With r²SCAN, we obtain for Si (Fd-3m) doped with 1.56 at.% substitutional Be (7.7×10²⁰ cm⁻³) (periodic array of neutral dopants, at the undoped r2SCAN lattice, no spin-orbit coupling) (remark: not checked against measurements) an impurity scattering potential for holes (rms matrix element times cell volume) at q = 0.58 Å⁻¹ and 0.29 eV from the valence band edge of 100 eV Å³. With HSE06 on r2SCAN geometries, we obtain for diamond (Fd-3m) with As on 0.781% of the C sites (1.4×10²¹ cm⁻³) (periodic array of neutral dopants, at the undoped r2SCAN lattice, no spin-orbit coupling) (remark: this method missed its lab check) a rigid-band conductivity effective mass of the pure host at the same free-electron density of 0.404 m₀ and an unscreened ħω_p (undoped host, rigid bands, same electron concentration) of 2.18 eV. Calculations on ZrO₂:Ce (Pca2₁, Ce on 12.5% of cation sites) ((111) film at 0% biaxial strain, one quasi-random Zr28Ce4O64 cell, uniform polarization reversal with the polar and spacer layers swapping roles) with HSE06 on r2SCAN+rVV10 geometries (remark: not checked against measurements) yield a transition-state energy for polarization switching, relative to the initial polar state of 24.3 meV per formula unit. With HSE06, we obtain for interstitial O near the interface of amorphous HfO2 on amorphous Al2O3 (0.3 Å into the amorphous Al2O3 from interface 2, bonded to 2 Al + 1 Hf at charge 0, bonded to 2 Al + 1 Hf at charge -2, Fermi level at the VBM of amorphous HfO2, against O2 molecules) (remark: one site in one model; includes a wider rearrangement of the stack; the defect moves or rebonds away from this site; not converged with the cell's size; not checked against measurements) an E_f (q = -2) of 4.29 eV. With PBE0-D3(BJ)/SMD//B3LYP-D4, we obtain for scandium–oxygen bond rupture by the combined action of HF and H₃O⁺ in water for the Sc(OH)₂(H₂O)–OSi(OH)₃ cluster representing scandium silicate (3 further explicit waters, etchant at 1 mol/L, its parts already together, a path on which the metal first binds the new group) (remark: this method missed its lab check; the metal has fewer neighbors than in many solids, so may react far more easily than its film; the metal may hold too few waters; ωB97M-V's barriers on metals are below measured ones; forms with a further bridge, which can be much lower, were left out) an effective activation Gibbs energy at 25 °C (maximum rise above the lowest preceding minimum, reactants included) of 54.3 kJ/mol and a log10 of the per-bond transition state theory rate in s⁻¹ at 25 °C with 1 M preformed etchant complex of 3.3. Calculations on an O atom (of a hydroxyl; neighbours Zn at 1.95 Å (which has 4 O), Zn at 1.99 Å (4 O), Zn at 2.04 Å (4 O); H at 1.030 Å; 1.03 Å from the defect) at interstitial H (charge +1; as a hydroxyl; nearest metals Zn at 2.4 Å, Zn at 2.6 Å, Zn at 2.6 Å, Zn at 2.6 Å and Zn at 2.7 Å) in amorphous In-Zn oxide (In:Zn = 1:2) (1 eV broadening, energy scale calibrated to ZnO's measured peak) with LAK with a full core hole on r2SCAN geometries (remark: not checked against measurements; a learned potential made the glass; the structure isn't a minimum in HSE06) yield an absolute height of the 1st of 3 peaks in the oxygen K-edge absorption spectrum of 0.91 Mb, a σ_peak (O K-edge, 2nd of 3 peaks) of 1.34 Mb and a photoabsorption cross-section σ at the 3rd of 3 O K-edge peaks of 0.56 Mb. Calculations on CH₃CH(CH₃)OH(ads) → CH₃CH(CH₂)OH(ads) + H(ads) on Mo(110) at a PF₃ precoverage of 3.6 nm⁻² (1.12 nm² cell) with rev-vdW-DF2 (remark: this method missed its lab check on clean surfaces' barriers) yield a forward activation barrier from the adsorbed reactant of 0.61 eV and a transition-state energy relative to that on the clean surface, both referenced to the gas phase of -0.43 eV. With DD-PBE0 on HSE06 geometries, we obtain for a N_O-Ta_Hf pair in monoclinic hafnium oxide (charge -1, spin 1/2, on the O site with 4 Hf at a mean 2.20 Å, about C1 symmetry, nucleus: Hf with 6 O at 2.06 to 2.26 Å and 1 N at 2.11 Å, 3.48 Å from the atom with the most spin) (remark: hardly checked against measurements for such a metal; the isotropic part lacks core polarization) an isotropic hyperfine coupling constant of ¹⁷⁷Hf of 20.6 MHz and an axial part (A∥ − A_iso)/2 of the ¹⁷⁷Hf hyperfine tensor of -0.58 MHz. Calculations on the reaction O-ZrI3* + NH3 → O-ZrI2(NH2)* + HI (co-reactant's ligand exchange; following O-H* + ZrI4 → O-ZrI3* + HI; the grafted Zr is bonded to one O and one OH of the surface) on α-cristobalite SiO₂(101) slab with 4.9 single Si–OH groups per square nanometer of surface (1.63 nm² cell) with r2SCAN+rVV10 yield a new Zr-N bond length in the product of 2.05 Å and a new H-O bond length in the product of 0.98 Å. With optB88-vdW on rev-vdW-DF2 geometries, we obtain for an ordered monolayer of the thiol C12H26S (R-SH → RS* + ½ H2, R = dodecyl) on Al(111) (clean surface) (3.63 molecules per nm², 1 per cell) (remark: not checked against measurements; noisy by about 0.05 eV) a φ (uncoated substrate) of 4.23 eV. Calculations on F loss from SiFCH₃* to give SiCH₃* and F* on the Si-terminated (210) facet of HfSi (axis convention b < c < a) with optB88-vdW//rev-vdW-DF2 (remark: not checked against measurements) yield a reaction energy E_rxn, non-interacting separate adsorbates of 0.12 eV. With GGA-PBEsol, we obtain for calcium-doped wurtzite ZnO (25% of cation sites) ((0001) film at -2% biaxial strain, one quasi-random Zn36Ca12O48 cell, single domain) (remark: the same calculation in r2SCAN+rVV10 missed its lab check) a substrate-clamped piezoelectric constant d33,f in the out-of-plane direction of 7.45 pm/V. With LDA, we obtain for antipolar orthorhombic (Pbca) ZrO2 with uncompensated vacancies on 1.56% of the O sites (clamped to the polar phase's (001) plane at 0% biaxial strain, in its own lowest orientation, Zr32O63 cell) (remark: not checked against measurements) a smallest pseudocubic lattice constant of 4.988 Å, an intermediate pseudocubic lattice parameter of 5.016 Å and a longest pseudocubic lattice parameter of 5.213 Å. Calculations on one N2 molecule in a-SnO₂ (at one cell's bottleneck, centred 1.64 Å from the nearest atom of the undisturbed glass, closest contact N to O 2.26 Å) with transition-state theory on r2SCAN+rVV10 (remark: not checked against measurements; a learned potential made the glass; for the intact gas, which may also react with the glass; what the saddle joins is unconfirmed; the top is approximate, as no saddle converged; uncertain by an order of magnitude or more; a real film may be far more permeable) yield a log10(P in mol/m/s/Pa) for the given cell, dilute-gas regime, 25 °C of -77.3, a log10(P in mol/m/s/Pa) for the given cell, dilute-gas regime, 200 °C of -54.5 and a log10(P in mol/m/s/Pa) for the given cell, dilute-gas regime, 400 °C of -43.0. Calculations on Ir_Al in alpha-alumina (charge +1, spin 1/2, about C3 symmetry, nucleus: Ir with 6 O at 1.97 to 1.99 Å, part of the defect and with the most spin) with PBEsol on HSE06 geometries (remark: transition-metal guests' couplings missed their lab check; the orbital term is left out, and may be large; the isotropic part lacks core polarization) yield an anisotropic ¹⁹³Ir hyperfine constant b (A∥ = a + 2b) of 21.6 MHz. With LAK ΔSCF on r2SCAN geometries, we obtain for an O atom (bonded to 1 Ti at 1.85 Å and 2 Al at 1.98 to 2.00 Å; bonded to the added Ti; 3.9 Å into the amorphous Al2O3 from the electrode's outer plane) at Ti on Al's site (2.2 Å into the amorphous Al2O3 from the electrode's outer plane) in a stack of amorphous Al2O3 between TiN(001) electrodes with 5.2 more O per nm² (remark: atoms' shifts narrowly missed their lab check; one small model of the interface; the stack has a lower, rebuilt form; the oxide's binding energies are probably too high) an O 1s CEBE (zero at EF, scale calibrated to one measured line) of 530.25 eV. Calculations on diffusion of the pair of substitutional Cl and a vacancy on Cu sites along the (101)[010] symmetric tilt grain boundary in θ-CuAl2 with GGA-PBEsol (remark: not checked against measurements; the defect's lowest form includes an antisite, and might come apart; a path might leave an antisite behind; a lower structure of the clean boundary exists; a lower path may exist) yield an energy barrier to migration along [010] of 2.43 eV, an energy barrier to migration along [1̄01] of 2.43 eV, a lowest activation energy for migration along the boundary minus that in the bulk of 1.10 eV and a migration barrier in the easiest direction minus the bulk's, plus the segregation energy of -0.06 eV. With BEEF-vdW on rev-vdW-DF2 geometries, we obtain for an ordered monolayer of the sulfonic acid C6H6O3S (R-SO3H → RSO3* + H*, R = phenyl, H* on a surface anion) on unpassivated (110) face of rutile-structured TiO₂ (5.23 molecules per nm², 2 per cell) (remark: this kind of calculation missed its lab check; sensitive to the slab's thickness; such changes were mostly too negative; not every molecule is bonded to the surface; protons moved, so the layer isn't quite the equation's product) a Φ_coated − Φ_uncoated (step in E_vac at zero band bending) of -0.40 eV. Calculations on the etch step F2(g) → F (on a further Si) + F (on its neighbour Si), with the surface's Si-Si and Ge-Si parted (the first reaction of F2 near the Ge-Si back bond of (*Si)2(*SiH)GeH) on 2×1-reconstructed Si₀.₅Ge₀.₅(100) surface, one H per dimer atom (near the site: one Si atom starts bonded to Si at 2.36, Si at 2.36, Si at 2.39, Ge at 2.41 Å, 1.22 nm² cell) with r2SCAN+rVV10 (remark: this method missed its lab check on barriers; another bond may react more easily; no saddle was found; one random arrangement of the alloy) yield an activation energy from the initial state of 0.00 eV. With r2SCAN+rVV10, we obtain for the etch step CH3F(g) → CH3 (near the surface, with no covalent bond to it) + F (on 2 Mo) (CH3F breaking its C-F bond) on single-layer MoS₂ with 1 of every 16 top-layer S atoms removed (1.40 nm² cell) (remark: charges from the smooth valence density) a net Bader charge on the C atom involved in the reaction at the transition state of 0.00 e and a net Bader charge on the F atom involved in the reaction at the transition state of -0.67 e. With HSE06, we obtain for the C vacancy near the interface of a SiO₂ layer on 4H-SiC(11̄00) (0.2 Å into the 4H-SiC from interface 1, at a site bonded to 1 O + 3 Si) (remark: one site in one model; the defect moves or rebonds away from this site; its rebonding leaves an atom further out short of a bond; this method missed its lab check) a (+1/0) charge transition level above the VBM of 4H-SiC of 1.49 eV, a +1/0 defect level measured down from the conduction-band bottom of 4H-SiC of 1.64 eV, a (+1/0) charge transition level above the VBM of amorphous SiO₂ of 3.64 eV and a separation between the amorphous SiO₂ conduction-band edge and the +1/0 trap level, EC − Et of 3.83 eV. With ωB97X-D3(BJ), we obtain for the transition state of the gas-phase ligand exchange NiCl2 + Si(CH3)3(N(CH3)2) → Ni(N(CH3)2)Cl + SiCl(CH3)3 (triplet path) a length of the Ni-Cl bond being cleaved of 2.31 Å, a MBO(Ni–Cl) for the breaking bond of 0.50, a length of the Si-N bond being cleaved of 2.35 Å, a MBO(Si–N) for the breaking bond of 0.34, a bond-forming Ni···N distance of 1.88 Å and a Mayer bond order of the incipient Ni···N bond of 0.73. Calculations on a Zn atom (bonded to 4 O; 2.52 Å from the defect) at interstitial H (charge +1; as a hydroxyl; nearest metals Zn at 2.4 Å, Zn at 2.5 Å, In at 2.6 Å, In at 2.9 Å and Zn at 2.9 Å) in amorphous In-Zn-O with In:Zn = 1:3 with r²SCAN (remark: such values missed their lab check; a learned potential made the glass; includes a lasting rearrangement of the glass) yield a ⁶⁷Zn quadrupole coupling constant (C_Q) of -20.4 MHz and a ηQ of 0.87. Calculations on one Ne atom in a-MgSiO₃ (at one cell's bottleneck, in a ring of 2 Mg, 3 Si and 5 O atoms, centred 2.03 Å from the nearest atom of the undisturbed glass, closest contact Ne to O 2.31 Å) with r2SCAN+rVV10 (remark: a learned potential made the glass; bonds of the glass change) yield a jump length across the barrier of 6.5 Å, a greatest start-to-end displacement of an atom of the glass matrix in the activated hop of 0.5 Å, an Em of that single hop from its higher-energy site (coarser settings) of 0.81 eV and a migration energy Em for that individual jump from its deeper side, computed with coarser settings of 1.35 eV.